DFT results

We ran DFT (r2SCAN) on Ti$_2$TaSi$_2$ (P4/mbm, no. 127) and found that its ρ$_{calc}$ is 7.27 g/cm^3, its energy relative to competing phases is -7 meV atom⁻¹, its cohesion energy is 6.10 eV/atom and its N(E$_F$) is 0.41 per eV per atom.
When bismuth nickelate (P2$_1$/c, no. 14) is calculated with DFT (r2SCAN), the ρ$_{calc}$ is 9.32 g/cm^3, the energy relative to competing phases is 36 meV atom⁻¹, the cohesion energy is 4.23 eV/atom and the N(E$_F$) is 0.03 per eV per atom.
When Sr3Cu4Zn4 (Immm) is calculated with DFT (r2SCAN), the ρ$_{calc}$ is 5.77 g/cm^3, the energy relative to competing phases is 83 meV atom⁻¹, the cohesion energy is 2.54 eV/atom and the N(E$_F$) is 0.45 per eV per atom.
We ran DFT (r2SCAN) on tetragonal spinel CuRh$_2$O$_4$ and found that its ρ$_{calc}$ is 7.27 g/cm^3, its energy relative to competing phases is 19 meV atom⁻¹, its cohesion energy is 4.59 eV/atom and its N(E$_F$) is 0.33 per eV per atom.